crystal & theory & remark & electron barrier [eV] & hole barrier [eV] \\
\hline
NiSi/Si(111) stack, with Mg segregated at the interface & r2SCAN with HSE06 band edges & this method failed its lab check & 0.43 & 0.68 \\
tetragonal CuAlS2(110) with a cubic ThN(110) overlayer & r2SCAN+rVV10 with HSE06 band edges & this method failed a lab check: a barrier's change between two metals on one substrate & 0.78 & 2.36 \\
CaSi on ZnO(10-10) & r2SCAN with HSE06 band edges & this method failed its lab check & -0.21 & 2.71 \\
Pm-3m CuAu3(100) on I41/a BaWO4(001) & r2SCAN+rVV10 with HSE06 band edges & this method failed a lab check: a barrier's change between two metals on one substrate & 2.03 & 4.18 \\